1. AlZnBS4 (space group I-4, #82), (1 0 1) face: r2SCAN+rVV10 (remark: may be polar) surface energy 0.78 J/m²
2. BaZnSb2 (barium zinc antimonide) (space group I4/mmm, #139), (1 0 1) face: DFT (r2SCAN) surface energy 0.47 J/m²
3. MgCdZn2Te4 (magnesium cadmium zinc telluride) (space group I-4, #82), (0 0 1) face: r2SCAN+rVV10 surface energy 0.51 J/m²
4. Sr3TiTa4O15 (strontium titanium tantalum oxide) (space group Pc, #7), (1 1 0) face: DFT (r2SCAN) surface energy 1.21 J/m²
5. Sc3As2Se (space group Immm, #71), (1 0 5) face: DFT (r2SCAN) surface energy 0.85 J/m²
6. CaMo5O8 (space group P21/c), (010) surface: DFT (r2SCAN) surface energy 1.18 J/m²
7. Tm4B3C4 (space group P-1, #2), (-1 1 1) face: DFT (r2SCAN) surface energy 1.31 J/m²
8. Fe-Co compound Fe5Co (space group Cmmm, #65), (1 3 0) face: DFT (r2SCAN) surface energy 2.64 J/m²
9. KBa4O5 (potassium barium oxide) (space group I4/m, #87), (3 1 0) face: r2SCAN+rVV10 surface energy 0.47 J/m²
10. MgHgSeS (space group P3m1), (10-10) surface: r2SCAN+rVV10 surface energy 0.44 J/m²
11. cristobalite-type boron arsenate (space group I-4, #82), (1 1 2) face: DFT (r2SCAN) surface energy 0.78 J/m²
12. Na-Li-Sr-Cd compound NaLi3Sr2Cd12 (space group P-6m2, #187), (21-30) face: DFT (r2SCAN) surface energy 0.65 J/m²
13. pyrochlore bismuth ruthenium oxide, (2 1 1) face: DFT (PBEsol) surface energy 1.18 J/m²
14. TiSn4O10 (titanium tin oxide) (space group P-1, #2), (1 0 0) face: DFT (r2SCAN) surface energy 1.34 J/m²
15. dicalcium hexaborate (space group P21/c, #14), (1 0 0) face: DFT (r2SCAN) surface energy 0.80 J/m²
16. HfNbAs (hafnium niobium arsenide) (space group Pnma, #62), (1 1 2) face: DFT (r2SCAN) surface energy 1.88 J/m²